With transition-state theory on ωB97M-V//r2SCAN+rVV10, we obtain for the ligand transfer F* + SiHCl(CH3)2 → H* + SiFCl(CH3)2, which hands H to a top Si atom (originally bonded to 3 O and 1 F) on amorphous SiO2 with 4.1 F/nm² (A = 1.45 nm² per surface cell) (remark: r2SCAN+rVV10 missed its lab check on barriers; one patch of a glass that a learned potential made; the surface is metastable, as it has a lower form) a lg(r/s⁻¹) per free surface site at 150 °C, starting from the gas at a pressure of 1 Torr of -17.2, a lg(r/s⁻¹) per free surface site at 250 °C, starting from the gas at a pressure of 1 Torr of -13.8, a lg(r/s⁻¹) per free surface site at 350 °C, starting from the gas at a pressure of 1 Torr of -11.5, a log10 of the rate constant (s⁻¹) from the adsorbed state at 150 °C of -10.9, a log10 of the rate constant (s⁻¹) from the adsorbed state at 250 °C of -6.5 and a log10 of the rate constant (s⁻¹) from the adsorbed state at 350 °C of -3.6.